Computed values

Compound	Case	Method	Mean length of the stretching bonds [Å]
α-cristobalite SiO₂(101) surface with 4.9 single silanol groups per nm²	band of the Si-O stretch of OH bonded to Si (mixed with the motion of the slab's own bonds; 3 modes per cell) at the reacting site before the step O-HfBr3* + H2O → O-HfBr2(OH)* + HBr (earlier: HfBr4 binds at O-H and loses Br as HBr), computational cell 1.6 nm² in area	rev-vdW-DF2	1.637